Simulation summary

## V3Ta2HfC3 [P3m1, No. 156]
HSE06 results
density of states within about 0.2 eV of the Fermi level: 0.397 states/eV per atom

## Al2CuRh [P6_3mc, No. 186]
LAK results
formation energy: -0.54 eV per atom